When fluorine at an interstitial site in zirconium(IV) silicate (I41/amd) is calculated with r2SCAN, against HSE06's band edges, the defect's acceptor level, above the valence-band top is 2.27 eV.

When a cobalt-on-silicon substitution in zinc-blende GeSi (F-43m) is calculated with r2SCAN, against HSE06's band edges, the defect's acceptor level, above the valence-band top is 0.49 eV and the defect's deepest level, from the nearer band edge is 0.49 eV.